DFT results

formula  symmetry  case  method  remark  result
GeMg₂O₄  C2/m  -  DFT (LDA)  -  formation energy per atom -2.64 eV per atom
CaIrO3-type GeMgO₃  -  (001) in-plane biaxial strain of -0.5%  TASK  -  me* 0.37 m_0
Hf4Mn  Ibam  -  DFT-PBEsol  doubtful  lattice parameter b 12.71 Å
HfMo2Si3C6  P3m1  -  DFT (LDA)  -  density of electronic states g(E) within roughly 0.4 eV on either side of the Fermi level 0.314 states/eV per atom
Ni5GaAs  P4/mmm  -  SevenNet-0 (machine-learned potential)  -  K0 189 GPa
AlInMgS₂Te₂  C2  -  DFT-PBEsol  without LO-TO splitting  ω_max(Γ) 432 1/cm
AgCuMg₃RhY₃  P-6  -  vdW-DF3-opt2  doubtful  density of electronic states g(E) within roughly 0.2 eV on either side of the Fermi level 0.825 states/eV per atom
Li2BaCrO4  I-42m  on the lattice of Li2SrCrO4  LC-ωPBE  -  GH 32.99 GPa; Hill Young's modulus EH 91.37 GPa; elastic stiffness constant C11 199.8 GPa; elastic stiffness constant C12 103.4 GPa; elastic stiffness constant C13 93.20 GPa; elastic stiffness constant C33 212.0 GPa
Rh₁₀SnGe₅ (rhodium tin germanide)  Pm  -  PET-OMAD-S (machine-learned potential)  without LO-TO splitting  ω_max(Γ) 276 1/cm
MnCr₂PbSe₆ (manganese chromium lead selenide)  R3  -  BLYP  doubtful: it includes the strain energy of another functional's geometry  formation energy per atom -0.40 eV per atom
Hf₂NbVN₄ (hafnium niobium vanadium nitride)  P-1  P-1-type order, 60% pairs of dissimilar atoms  DFT-PBEsol  -  density of electronic states g(E) within roughly 0.4 eV on either side of the Fermi level 0.279 states/eV per atom; energy relative to the Cm ordering -1.161 meV atom⁻¹
Cd₃S₂Te  Cc  -  B1WC  doubtful: it includes the strain energy of another functional's geometry  energy relative to the Imm2 ordering -2.023 meV atom⁻¹